DFT results

hexagonal Ba3Sr2Al5Sn (P-6m2) / DFT-r2SCAN (remark: metallic, and in good metals electrons carry most of the heat) / ratio of bulk to shear moduli (K/G): 1.71 / longitudinal sound velocity: 3.88 km/s / transverse sound velocity: 2.22 km/s / average acoustic velocity: 2.47 km/s / ΘD: 234 K / minimum lattice thermal conductivity: 0.47 W/m-K